- bare Cu(111), surface Cu atom (bonded to 9 Cu, and to P of the adsorbate; 0.3 Å above the adsorbate-free surface's top heavy atom) beside intact adsorbed P(NMe2)3, coverage 1.14 per nm²: r2SCAN ΔSCF on r2SCAN+rVV10 geometries (remark: its lab check passed, but had no case like this) BE(Cu 2p3/2) relative to the Fermi edge with single-line experimental calibration 932.97 eV, Cu 2p3/2 binding energy shift relative to the substrate peak 0.17 eV, Cu 2p3/2 XPS shift due to initial-state effects, measured from the substrate's own peak 0.32 eV, screening component of the substrate-referenced copper 2p3/2 binding-energy shift -0.15 eV